Simulation summary

[r2SCAN+rVV10] Rb₃SeF (space group Pm-3m, #221): electron band mass = 0.29 mₑ